DFT results

MoN [Pnma], Sn on Mo's site by optB86b-vdW on r²SCAN geometries (remark: not checked against measurements; the perfect host can distort, which makes this less sure) => Sn impurity formation energy, referenced to bulk Sn and bulk Mo 4.23 eV
InSb, Ag substitutional on In (Ag_{In}) by r²SCAN+rVV10 => minimum Ag–Sb interatomic distance in charge state 0 2.68 Å, magnitude of the Ag displacement from its lattice site for defect charge 0 0.08 Å, minimum Ag–Sb interatomic distance in charge state -1 2.68 Å, magnitude of the Ag displacement from its lattice site for defect charge -1 0.05 Å, minimum Ag–Sb interatomic distance in charge state -2 2.68 Å, magnitude of the Ag displacement from its lattice site for defect charge -2 0.04 Å
cleavage reaction N₂H₄(a) → 2 NH₂(a) on the PF₃-covered Rh(111) facet (3.0 PF₃ per square nanometre), 1.01 nm² surface supercell by rev-vdW-DF2 (remark: this method missed its lab check on clean surfaces' barriers) => Ea from the adsorbed reactant 0.53 eV, Ea of the reverse step, with the products adsorbed apart as the reference 1.70 eV, coverage-induced shift of the transition-state energy from its clean-surface value, both relative to the gas phase -0.11 eV
amorphous SiO₂ slab bearing 4.1 OH per square nanometer of surface, band of the rock of CH2 bonded to two C (mixed with the rock of CH3 bonded to C; one mode per cell) at the reacting site before the step O-H* + O-Ru(EtCp)* → (O)2Ru* + EtCpH (earlier: Ru(EtCp)(dmpd) binds at O-H and loses dmpd as Hdmpd; dmpd = 2,4-dimethylpentadienyl), 1.5 nm² supercell by r²SCAN+rVV10 (remark: one small patch, and a learned potential made the glass) => share of the assigned vibration in the band 49 %
monoclinic Ga₂O₃, Li–Li defect pair (Li_{Ga}–Li_{Ga}), charge -1, spin 1/2, on the Ga site with 4 O at a mean 1.84 Å and the Ga site with 4 O at a mean 1.84 Å, about C2 symmetry, nucleus: Ga with 6 O at 1.92 to 2.11 Å, 4.46 Å from the atom with the most spin, mean of 2 alike by DD-PBE0 on HSE06 geometries => ⁶⁹Ga quadrupole coupling constant 13.4 MHz, atomic spin population (Voronoi partitioning) 0.000 electrons
a shorted capacitor of tetragonal (P4mm) BaTiO3 (001) between Pt(001) electrodes, 17 cation planes thick, ending in BaO, fcc Pt strained to fit the film, abrupt single-domain model, with Sr in place of all the outermost cations at its top interface, polarized away from the top interface by LDA on r²SCAN+rVV10 geometries (remark: the same calculation in HSE06 missed its lab check) => electron injection barrier at the electrode from which the polarization points away 0.69 eV, n-type SBH (polarization into the interface) 0.87 eV, Schottky barrier for holes ΦBp (P away from the contact) 1.09 eV, hole barrier Φh at the interface with positive bound polarization charge 0.91 eV
β-Si₃N₄(0001) surface terminated with 6.0 NH₂ and 6.0 NH per nm², band of the symmetric C-H stretch of CH3 bonded to C (2 modes per cell) at the reacting site before the step N-Hf(NH2)(NEtMe)2* + NH3 → N-Hf(NH2)2(NEtMe)* + HNEtMe (earlier: Hf(NEtMe)4 binds at N-H and loses NEtMe as HNEtMe, then NH3 replaces the grafted group's NEtMe with NH2, releasing HNEtMe), 1.5 nm² supercell by rev-vdW-DF2 => average bond length for the stretching mode 1.103 Å
perovskite-phase SrTiO₃ with Ca occupying 4 of the Sr sites and Zr occupying 4 of the Ti sites in 8 formula units, 1 SQS cell, unstressed, sp. gr. P1, apc ≤ bpc ≤ cpc, monodomain, 0 K, const. strain by r²SCAN+rVV10 with PBEsol's Born charges and ε∞ (remark: this method missed its lab check; the perovskite cell's tilts and polarity may come from its cation order; seems to include a switch that may be irreversible; the cell is polar, so this may be a frozen ferroelectric's response; omits the quantum motion that keeps real SrTiO3 non-polar) => secant permittivity along a between ±1 MV/cm 96.8, ΔPa at E = 1 MV/cm (stiffer polarity) 5.86 μC cm⁻², stored energy density at 1 MV/cm along a (stiffer field polarity) 2.63 J/cm³, polarization change ΔP along a under 1 MV/cm applied in the dielectrically softer sense 11.11 μC cm⁻², energy storage density at 1 MV/cm along the a axis, in the softer sense 3.48 J/cm³
CdTe, Ru substitutional on Cd (Ru_{Cd}), μ_tot(q = +2) = 0 μB, μ_tot(q = +1) = 1 μB by DD-r²SCAN => configuration-coordinate difference ΔQ between the q = +2 and q = +1 equilibrium geometries 5.31 amu^½ Å, maximum ionic displacement between the +2 and +1 charge states 0.19 Å
W replacing Co at the coincidence interface between the Si-terminated (111) face of CoSi₂ and a graphene bilayer, interfacial area of 1.10 nm² per solute, 3:7 surface-cell matching, rotated 10.9°, strains of 0.1% and 0.1% applied to the graphene by r²SCAN+rVV10 (remark: the same calculation in r2SCAN missed its lab check; an idealized interface, with no sites tried inside the graphene) => solute-induced change in the work of separation per solute atom in the Rice-Wang model, solute on the CoSi₂ side after fracture (negative = embrittling) -0.01 eV, areal change in work of separation caused by the solute (negative if embrittling), solute on the CoSi₂ fracture surface 0.00 J m⁻²
one sulfur atom introduced into the amorphous W₂N structure, in one cell, at the most stable site, with nearby atoms W 2.35, W 2.37, W 2.47, W 2.49, W 2.53, N 2.62, N 2.66 Å away, without zero-point energy by PBEsol on rescaled r²SCAN geometries (remark: not checked against measurements; a site's energy may be too low, if the glass itself settled; a cell of the glass isn't fully settled; a most stable site has a host atom moved to another place, and a lower one may have been missed; a learned potential made the glass) => energy change per atom on dissolving from triplet S₂ gas into the most stable site -2.07 eV
monoclinic HfO2 [P21/c], Ca on Hf's site next to S on O's site, charge +1, spin 1/2, on the O site with 3 Hf at a mean 2.08 Å, about C1 symmetry, nucleus: O with 1 S at 1.64 Å, 2 Hf at 2.19 to 2.26 Å and 1 Ca at 2.38 Å, 1.64 Å from the atom with the most spin by r²SCAN on HSE06 geometries (remark: this charge is never the stable one; in a test radical the isotropic part was over 25% off the all-electron value) => ¹⁷O A_iso -29.9 MHz, ¹⁷O dipolar hyperfine coupling T (A∥ = a_iso + 2T) -25.8 MHz
amorphous Ga-Zn-O with Ga:Zn = 1:5, O atom (neighbours Ga at 1.91 Å (which has 3 O), Zn at 2.00 Å (4 O), Zn at 2.00 Å (4 O), Zn at 2.17 Å (4 O); 2.48 Å from the defect) at an O vacancy (charge 0; the missing O was bonded to 1 Ga and 3 Zn; nearest metals Ga at 1.4 Å, Zn at 1.7 Å, Zn at 2.0 Å, Zn at 2.3 Å and Zn at 3.4 Å) by HSE06 ΔSCF on r²SCAN geometries (remark: not checked against measurements; a learned potential made the glass) => O 1s BE shift vs. mean O BE of the defect-free film 0.22 eV
hexagonal La₂O₃ [P-3m1], N–Ge defect pair (N_{O}–Ge_{La}), charge +2, on the O site with 4 La at 2.37 to 2.45 Å, atom: N with 1 O at 1.52 Å, 1 Ge at 1.86 Å and 2 La at 2.59 to 2.60 Å, part of the defect by PBEsol ΔSCF on r²SCAN geometries (remark: such values missed their lab check) => N 1s core-level shift with respect to N_O in the -1 charge state 3.65 eV
Si(100)-(2×1), with one F on each dimer atom, C atom (in C2H6N; bonded to 3 H and N; one of 2 alike) of reacted HfCp(NMe2)3 (split into C9H17FHfN2 (with F from the slab, with no bond to the surface) and C2H6N (on Si)), coverage 0.85 per nm² by PBEsol ΔSCF on r²SCAN+rVV10 geometries (remark: its lab check passed, but had no case like this; other products may be lower) => C 1s core ionization energy (relative to the vacuum level of the surface with no adsorbate, calibrated using one experimental peak) 291.06 eV
hexagonal Ti₅Si₃ [P6₃/mcm], Mn₅Si₃ structure, sheared on the (01-10) plane in the [0001] direction, all other stresses zero by DFT (r2SCAN) => true stress in shear at 1.4% strain 1.43 GPa, true stress in shear at 3.5% strain 3.56 GPa, true stress in shear at 7% strain 6.97 GPa, true stress in shear at 10.5% strain 10.2 GPa, true stress in shear at 14% strain 13.1 GPa, true stress in shear at 17.5% strain 15.7 GPa
amorphous In-Ga-O with In:Ga = 2:1, Ga atom (with a share of the trapped electrons; neighbours O at 1.90, 1.97 and 1.97 Å; nearest metal In at 3.06 Å; 1.5 Å from the defect) at an O vacancy (charge 0; the missing O was bonded to 2 In and 1 Ga; nearest metals Ga at 1.5 Å, In at 1.9 Å, In at 2.4 Å, In at 3.2 Å and Ga at 3.3 Å) by LAK ΔSCF on r²SCAN geometries (remark: not checked against measurements; a learned potential made the glass) => Ga 2p BE shift vs. mean Ga BE of the defect-free film -0.38 eV
BH₃* dissociation into BH₂* + H* on the Ru(10-15) surface at an acac coverage of 1.8 nm⁻², 1.69 nm² cell, acac: acetylacetonate by harmonic transition-state theory on r²SCAN+rVV10//rev-vdW-DF2 (remark: the same calculation in rev-vdW-DF2 missed its lab check on clean surfaces' barriers; the barrier may be too high, as the path starts above the reactants' lowest state) => 200 °C forward rate constant, log10(k/s⁻¹) 9.9, 300 °C forward rate constant, log10(k/s⁻¹) 10.5, 400 °C forward rate constant, log10(k/s⁻¹) 10.9, base-10 logarithm of the per-site reverse rate constant in s⁻¹ at 300 °C and unit coverages 2.2
amorphous Ga-Zn-O with Ga:Zn = 1:2, Ga atom (neighbours O at 1.81, 1.84, 1.87 and 1.88 Å; nearest metal Zn at 2.68 Å), quenched, defect-free, sample ID 6 by r²SCAN ΔSCF (remark: not checked against measurements; a learned potential made the glass) => Ga 2p BE shift vs. mean Ga BE of the defect-free film 0.13 eV
bare Cu(110), band of the antisymmetric N-C stretch of CH3 bonded to N (mixed with the rock of CH3 bonded to N; one mode per cell) at the reacting site after the step SiMe3(NMe2) → SiMe3* + NMe2*, 1.1 nm² cell by r²SCAN+rVV10 (remark: the product may have lower forms) => average bond length for the stretching mode 1.462 Å, bond-projected interatomic force constant in Cartesian coordinates 18.6 eV/Å², share of the assigned vibration in the band 66 %
argutite (GeO₂), interstitial Mn atom (Mnᵢ) by hybrid DFT (HSE06) (remark: a lower state may be missing; this method missed its lab check on levels) => emission FWHM at 300 K for hole capture in charge state +2 0.81 eV
hydroxyl-terminated α-Al₂O₃(0001) at a bridging OH coverage of 15.3 nm⁻², Ga atom (in CH3Ga; bonded to C, and to 3 O of the surface) of the adsorbed product of the step O-H* + O-GaMe2* → (O)2GaMe* + CH4 (earlier: GaMe3 binds at O-H and loses Me as CH4), at a coverage of 0.73/nm² by HSE06 ΔSCF on r²SCAN+rVV10 geometries (remark: its lab check passed, but had no case like this; its calibration, in a metal, may not carry over; the product may have lower forms) => Ga 2p3/2 core ionization energy (relative to the vacuum level of the surface with no adsorbate, calibrated using one experimental peak) 1121.25 eV
Ge, Sb–C defect pair (Sb_{Ge}–C_{Ge}), at the measured lattice, charge +1, C3v symmetry, local vibrational mode: the highest of 2, 2-fold degenerate by DFT (r2SCAN) => ¹²C→¹³C isotope shift of the harmonic frequency for the defect's C atom -19.0 cm⁻¹
surface reaction HfF₄* + SiH₃* → HfF₃* + SiH₃F* on an Si-terminated (210) slab of HfSi (axes b < c < a) by optB88-vdW//rev-vdW-DF2 (remark: the same calculation in rev-vdW-DF2 missed its lab check) => energy barrier measured from the isolated adsorbed reactants 0.99 eV
elementary step cyclo[C(CH₂CH)CHCHCHCH]* + O* -> cyclo[C(CH₂C)CHCHCHCH]* + OH* on the Ir(100) surface by optB88-vdW//rev-vdW-DF2 (remark: not checked against measurements) => reaction energy relative to isolated adsorbed species, without coadsorbate interactions -0.14 eV
bulk GaF3 [R-3c], etch reaction GaF3(s) + 2 Hacnac(g) → GaF(acnac)2(g) + 2 HF(g) (acnac = 4-iminopent-2-en-2-olate) by r²SCAN+rVV10 => overall reaction energy per atom removed 1.71 eV
SnO₂ glass, reaction Sn-O + NH3 → Sn-NH2 + H-O of one molecule with one Sn-O bond, one scissile bond of 2.05 Å selected for a low-lying transition state, with 5 O around the target Sn and 3 Sn around the leaving O, whose other bonds are at 106° and 126° to it by rev-vdW-DF2 on r²SCAN+rVV10 geometries (remark: barely checked against measurements; a learned potential made the glass; other bonds change too; probably about 0.2 eV too low, to judge by coupled cluster on molecules; the search is unsure in glasses with a metal; the attacked bond doesn't fully break) => transition-state energy relative to the gas-phase molecule and pristine glass 0.53 eV
germanium-doped wurtzite ZnO (2.08% of the cation sites) with 2.08% compensating cation vacancies, zero pressure, one Zn₄₆GeO₄₈ SQS by DFT (LDA) (remark: the same calculation in HSE06 missed its lab check) => theoretical VBM–CBM gap (counting any defect levels) 0.70 eV
GaEt3 adsorbed on fluorinated bixbyite In2O3(111), with 3.4 bridging F per nm², coverage 0.56 per nm², reacted: split into GaC4H10 (on F and O) and C2H5 (on O), 1 Ga-C bond opened by r²SCAN+rVV10 (remark: not checked against measurements; electrons probably enter the slab's conduction band, so it's sensitive to the cell and method; other products may be lower) => reactive adsorption energy from the gas (negative if exothermic) -2.15 eV
(100)-oriented Si₀.₅Ge₀.₅ with a 2×1 surface whose dimer atoms each carry one Cl, etch step H(g) → H (on the site's neighbour Si), with none of the surface's bonds parted (the first reaction of H• near the Si-Si back bond of (*Si)2SiCl2; once the site has reacted with 1 Cl2), near the site: one Si that starts bonded to Si at 2.33, Si at 2.35, Si at 2.35 and Ge at 2.41 Å, 1.22 nm² cell by transition-state theory on RPBE//r²SCAN+rVV10 (remark: r2SCAN+rVV10 missed its lab check on barriers; another bond may react more easily; includes the strain of a crowded layer; one random arrangement of the alloy; semilocal DFT tends to lower or remove radicals' barriers; the saddle may be that of another motion) => log10 of the reaction rate per free site in s⁻¹ from the gas phase at 1 Torr and 25 °C -0.5, log10 of the reaction rate per free site in s⁻¹ from the gas phase at 1 Torr and 250 °C 2.0, log10 of the reaction rate per free site in s⁻¹ from the gas phase at 1 Torr and 600 °C 3.3
the reaction MoOCl* → MoO* + Cl* on Si-terminated Mo3Si(110) precovered with 14.8 Si per nm², 1.35 nm² cell by harmonic transition-state theory on r²SCAN+rVV10//rev-vdW-DF2 (remark: the same calculation in rev-vdW-DF2 missed its lab check on clean surfaces' barriers; the surface itself rearranges; an adsorbed state may be short-lived; the layer rearranges into a higher form than its reference, and a lower one may exist; the layer has a lower arrangement that the search missed) => base-10 logarithm of the per-site reverse rate constant in s⁻¹ at 300 °C and unit coverages 11.5
ferroelectric orthorhombic (Pca2_1) Hf₀.₅Zr₀.₅O₂(001) sandwiched between RuAl(110) electrodes under short-circuit conditions, 8 cation planes thick, ordered alloy, CsCl-type RuAl strained to fit the film, abrupt single-domain model, polarization counted from cubic fluorite, with 1/2 O removed and 1/2 N added for each outermost cation at its top interface, polarized toward the top interface by r²SCAN+rVV10 (remark: not checked against measurements) => P⊥ (E = 0, mid-film structure, vs. cubic fluorite) 54.9 μC cm⁻², electric displacement D at the film center 55.0 μC cm⁻², mid-film ε⊥ (vs. bulk clamped to the film's in-plane lattice) -0.1 %, bulk-averaged out-of-plane polar cation–anion offset Δz_bulk 0.29 Å